Computed values

DFT-PBEsol predicts that Cu2SiSe3 (Imm2) has a bulk modulus of 76 GPa.

DFT-PBEsol predicts that AgTlSnF6 (#149) has a formation energy of -2.0 eV atom⁻¹.